| Compound | Symmetry | Functional | Density [g/cm³] | Energy above competing phases [meV/atom] |
|---|---|---|---|---|
| AuFeCs<sub>2</sub>F<sub>6</sub> | Fm-3m | r²SCAN+U | 5.95 | 125 |
| Cr<sub>2</sub>Ag<sub>3</sub>F<sub>12</sub> | C2/m | r²SCAN+U | 3.16 | 43 |